Task: estimate the derived from HSE06 and from an estimate of the branch point (r2SCAN+rVV10) result for orthorhombic In2BrCl (Pmc2_1).
Answer: EBP − E_VBM (shifted) 0.41 eV

Q: What does derived from HSE06 and from an estimate of the branch point (r2SCAN+rVV10) give for tetragonal Tl3Cd8In2Te5F11 (P-4m2)?
A: The EBP − E_VBM (shifted) is 0.24 eV.

Q: What does derived from HSE06 and from an estimate of the branch point (r2SCAN+rVV10) give for SrCdPF (P4/nmm)?
A: The EBP − E_VBM (shifted) is 0.2 eV.

Task: estimate the derived from HSE06 and from an estimate of the branch point (r2SCAN+rVV10) result for tetragonal thallium indium chloride TlInCl2 (P4/mmm).
Answer: EBP − E_VBM (shifted) 1.060 eV

Q: What does derived from HSE06 and from an estimate of the branch point (r2SCAN+rVV10) give for trigonal Cd2TeF2 (P-3m1)?
A: The EBP − E_VBM (shifted) is 0.41 eV.